Computed values

F-43m SiGe host with beryllium incorporated at 3.12% of the silicon lattice positions (7.3×10²⁰ cm⁻³), ordered alloy supercell, periodic charge-neutral doping, pristine r2SCAN lattice constants, SOC not included by HSE06 on r2SCAN geometries (remark: not checked against measurements) => number of free holes per dopant 2, computed band gap of the undoped host 1.091 eV
CdTe (F-43m) with N on 3.12% of the Te sites (4.5×10²⁰ cm⁻³), periodic array of neutral dopants, at the undoped r2SCAN+rVV10 lattice, no spin-orbit coupling by LAK on r2SCAN geometries (remark: not checked against measurements) => number of free holes per dopant 1